{"compound": "NH3 adsorbed on bare Co(0001)", "system": "coverage 1.19 per nm², intact", "method": "vdW-DF2", "shortest N-Co bond length between adsorbate and surface [angstrom]": 2.18}